| formula | symmetry | case | method | remark | result |
|---|---|---|---|---|---|
| surface reaction CCH2CHC(ads) + O(ads) → CCHCHC(ads) + OH(ads) on Rh(211) | - | - | r2SCAN+rVV10//rev-vdW-DF2 | not checked against measurements; the slab's lower magnetic state isn't used | reaction energy (each species adsorbed separately) -0.54 eV |
| cubic diamond (C) | - | Co diffusing interstitially, path: the lowest for long-range travel, charge 0 | GGA-PBEsol | a rival form or path lies close; the same calculation in r2SCAN missed its lab check | lowest principal value of the saddle's elastic dipole less the ground state's orientation average (positive if it expands the crystal) -25.0 eV; middle principal value of the saddle's elastic dipole less the ground state's orientation average (positive if it expands the crystal) -2.1 eV; highest principal value of the saddle's elastic dipole less the ground state's orientation average (positive if it expands the crystal) 22.3 eV |
| (101)-oriented alpha-cristobalite SiO2 with 4.9 Q3 Si-OH surface sites per nm² | - | band of the umbrella of CH3 bonded to In (2 modes per cell) at the reacting site after the step O-H* + InMe3 → O-InMe2* + CH4, cell area 1.6 nm² | r2SCAN+rVV10 | such values missed their lab check in r2SCAN+rVV10; the product may have lower forms | harmonic wavenumber of the band's lowest mode 1186 cm-1; harmonic wavenumber of the band's highest mode 1192 cm-1 |
| Zn–Zr pair (neutral atoms, isolated) | - | vs. E_cm, classical scattering on the repulsive part of V(r), lowest state found | scalar-relativistic r2SCAN | not checked against measurements | momentum-transfer cross section (at 100 eV) 4.09 Å²; momentum-transfer cross section (at 300 eV) 2.51 Å²; momentum-transfer cross section (at 1000 eV) 1.40 Å²; momentum-transfer cross section (at 3000 eV) 0.747 Å² |
| Al3 Ni5 | Cmmm, #65 | V_Al defect, a < b setting | RPBE | the same calculation in r2SCAN missed its lab check on diffusion in compounds | migration barrier (along b) 1.94 eV; activation energy of diffusion, formation plus migration (along b, stoichiometric crystal at 300 °C) 3.27 eV; migration barrier (along c) 1.23 eV; activation energy of diffusion, formation plus migration (along c, stoichiometric crystal at 300 °C) 2.56 eV |
| the gas-phase dissociation COBr2⁻ → COBr⁻ (as loosely held pieces) + Br | - | - | ωB97M-V//ωB97X-D3(BJ) | not checked against measurements | dissociation energy at 0 K 0.65 eV |
| amorphous oxide with a metal composition of In:Ga:Zn = 1:3:2 | - | Ga atom (neighbours O at 1.82, 1.92 and 1.95 Å; H at 1.95 Å; nearest metal Zn at 2.70 Å; 1.69 Å from the defect) with the most spin in its sphere at an O vacancy holding one H (charge 0; as H on metal; the missing O was bonded to 2 Ga and 1 Zn; nearest metals Ga at 1.7 Å, Zn at 1.9 Å, Ga at 1.9 Å, Ga at 2.9 Å and Zn at 3.5 Å) | HSE06 on r2SCAN geometries | a learned potential made the glass; this form is never the stable one in HSE06 | net s spin on the atom (in its PAW sphere) 0.122 electrons; net p spin on the atom (in its PAW sphere) 0.104 electrons; net d spin on the atom (in its PAW sphere) 0.010 electrons |
| gaseous POF2⁺ | - | singlet, cation of: difluorooxophosphorus | ωB97X-D3(BJ) | - | Hirshfeld charge on the P atom 0.99 e; Hirshfeld charge on the O atom -0.13 e; Hirshfeld charge on each F atom 0.07 e |